Calculated properties

Si, point defect C_{Si}, charge 0, Td symmetry, atom: the defect's C, with 4 Si as neighbours | r2SCAN | on-site IFC along the stiffest principal axis (rest of the lattice fixed) 13.5 eV/Å² | middle eigenvalue of the on-site force-constant matrix with all other atoms held fixed 13.5 eV/Å² | minimum principal value of the onsite force-constant tensor Φii (all other atoms clamped) 13.2 eV/Å²
4H-SiC, (F_{C}–Va_{C}) defect complex, 4H polytype, charge +3, C1 symmetry, atom: the defect's F, with 2 Si as neighbours | r2SCAN | on-site IFC along the stiffest principal axis (rest of the lattice fixed) 6.82 eV/Å² | middle eigenvalue of the on-site force-constant matrix with all other atoms held fixed 4.67 eV/Å² | minimum principal value of the onsite force-constant tensor Φii (all other atoms clamped) 2.87 eV/Å²
alpha-quartz SiO₂, (C_{Si}–Oᵢ) defect complex, charge 0, C1 symmetry, atom: the defect's C, with 4 O as neighbours | r2SCAN | on-site IFC along the stiffest principal axis (rest of the lattice fixed) 45.4 eV/Å² | middle eigenvalue of the on-site force-constant matrix with all other atoms held fixed 41.0 eV/Å² | minimum principal value of the onsite force-constant tensor Φii (all other atoms clamped) 39.1 eV/Å²